Calculated properties

Compound & Symmetry & System & Functional & Remark & γ_surf [J/m2] & observed \\
\hline
ScCd3 & P63/mmc & (0001) surface, 9.8 Å film & SevenNet-0 (machine-learned potential) & - & 0.66 & - \\
InGaMgO4 & R3m & (11-20) surface, 8.3 Å film & MACE-MPA-0 (machine-learned potential) & - & 1.08 & - \\
(0001) α-hafnium surface & - & 7.6 Å thin film & WC & doubtful: it includes the strain energy of another functional's geometry & 1.92 & - \\
(001) SC16 gallium arsenide surface & Pa-3, No. 205 & 10.6 Å thin film & SCAN & doubtful: it includes the strain energy of another functional's geometry & 0.55 & GaAs (F-43m): surface energy = 0.76 J/m² ((110) face, fracture surface energy) \\
(11-20) TiCuAl surface & P3m1, No. 156 & 6.9 Å thin film & DFT-LDA & doubtful: it includes the strain energy of another functional's geometry & 1.85 & - \\
(110) Heusler Ni2MnSn surface & Fm-3m, No. 225 & 6.3 Å thin film & PET-OMat-S (machine-learned potential) & - & 1.29 & - \\
(101) PtCuAl4 surface & P4/mmm, No. 123 & 6.7 Å thin film & EAM (force field) & - & 0.61 & - \\
NbW & Cmmm & (010) surface, 11.3 Å film & PET-MAD-S 1.6 (machine-learned potential) & - & 2.80 & - \\
Mg2ZnO3 & P-3m1 & (10-10) surface, 10.4 Å film & PBE+rVV10L & doubtful: it includes the strain energy of another functional's geometry & 2.78 & - \\
InGaN2 & Cm & (010) surface, 15.1 Å film & DFT-LDA & doubtful: it includes the strain energy of another functional's geometry & 1.73 & - \\
(100) Ag3Sb surface & Pmmn, No. 59 & 4.9 Å thin film & GGA-PBE & - & 0.49 & - \\
(110) TiTaNb2C4 surface & P4mm, No. 99 & 6.6 Å thin film & r2SCAN meta-GGA & - & 1.57 & - \\
(010) Sr3P4 surface & Fdd2, No. 43 & 8.6 Å thin film & GGA-PBEsol & - & 0.60 & - \\
(010) ZrTiN2O surface & Cc, No. 9 & 8.1 Å thin film & MACE-MPA-0 (machine-learned potential) & - & 1.24 & - \\
(11-20) ferroelectric lithium niobate surface & R3c, No. 161 & 7.7 Å thin film & GGA-PBE & doubtful: it includes the strain energy of another functional's geometry & 1.12 & - \\
Ni2GeSi & P21/m & (010) surface, 6.8 Å film & PW91 & doubtful: it includes the strain energy of another functional's geometry & 1.55 & - \\